crystal  symmetry  case  functional  remark  isotropic hyperfine constant a(²⁹Si) [MHz]  ²⁹Si dipolar hyperfine coupling T (A∥ = a_iso + 2T) [MHz]
4H-silicon carbide  -  silicon vacancy paired with silicon-site vanadium, 4H polytype, charge -1, spin 1, on the hexagonal site of Si and the quasi-cubic site of Si, about Cs symmetry, nucleus: Si with 4 C at 1.84 to 1.90 Å, 1.84 Å from the atom with the most spin  r2SCAN on HSE06 geometries  the isotropic part lacks core polarization  13.3  0.14
c-silicon  -  S(Si)–Au(Si), charge 0, spin 1/2, about Cs symmetry, nucleus: Si with 4 Si at 2.36 to 2.37 Å, 5.91 Å from the atom with the most spin, mean of 2 alike  r2SCAN on HSE06 geometries  the isotropic part lacks core polarization  -36.5  -4.48
beta-silicon nitride  -  Nb(Si), charge -1, spin 1, about Cs symmetry, nucleus: Si with 4 N at 1.69 to 1.75 Å, 3.34 Å from the atom with the most spin, mean of 2 alike  PBEsol on HSE06 geometries  the isotropic part lacks core polarization  -22.6  -0.74
HfSiO4  I41/amd  Si on Hf's site next to interstitial H, charge 0, spin 1/2, about C1 symmetry, nucleus: Si with 3 O at 1.68 to 1.74 Å, part of the defect and with the most spin  DD-PBE0 on HSE06 geometries  this charge is never the stable one; the isotropic part lacks core polarization  -2057  -57.4